optB88-vdW//rev-vdW-DF2 predicts that the gas–solid reaction CoH(PF$_3$)$_4$(g) + 4 N$_2$O(g) → Co(s) + 4 POF$_3$(g) + 1/2 H$_2$(g) + 4 N$_2$(g), written per CoH(PF$_3$)$_4$ molecule (remark: this method missed its lab check, putting depositions too far uphill) has a ZPE-uncorrected reaction energy (electronic energies only) of -10.46 eV, a Δ$_r$G at 200 °C, p$_i$ = 1 bar for every gas of -13.05 eV, a Δ$_r$G at 300 °C, p$_i$ = 1 bar for every gas of -13.53 eV and a Δ$_r$G at 400 °C, p$_i$ = 1 bar for every gas of -14.01 eV. optB88-vdW//rev-vdW-DF2 gives the reaction 2 Ni(s) + O2(g) → 2 NiO(s) (remark: not checked against measurements) a ZPE-uncorrected reaction energy (electronic energies only) of -3.40 eV, a Δ$_r$G at 200 °C, p$_i$ = 1 bar for every gas of -2.54 eV, a Δ$_r$G at 300 °C, p$_i$ = 1 bar for every gas of -2.37 eV and a Δ$_r$G at 400 °C, p$_i$ = 1 bar for every gas of -2.20 eV. rev-vdW-DF2 gives the reaction Ta(CH3)3Cl2(g) → 3/5 TaC(s) + 3/20 C(s) + 2/5 TaCl5(g) + 9/4 CH4(g) (remark: this method missed its lab check, putting depositions too far uphill) a ZPE-uncorrected reaction energy (electronic energies only) of -2.52 eV, a Δ$_r$G at 200 °C, p$_i$ = 1 bar for every gas of -3.25 eV, a Δ$_r$G at 300 °C, p$_i$ = 1 bar for every gas of -3.40 eV and a Δ$_r$G at 400 °C, p$_i$ = 1 bar for every gas of -3.54 eV. optB88-vdW//rev-vdW-DF2 predicts that the reaction NiCp(NO)(g) + 12/5 SiH2Cl2(g) → NiSi(s) + 4/5 CpH(g) + 7/5 SiCl2(g) + CO(g) + 2 HCl(g) + NH3(g) (remark: this method missed its lab check, putting depositions too far uphill) has a ZPE-uncorrected reaction energy (electronic energies only) of 0.85 eV, a Δ$_r$G at 200 °C, p$_i$ = 1 bar for every gas of -1.08 eV, a Δ$_r$G at 300 °C, p$_i$ = 1 bar for every gas of -1.49 eV and a Δ$_r$G at 400 °C, p$_i$ = 1 bar for every gas of -1.89 eV.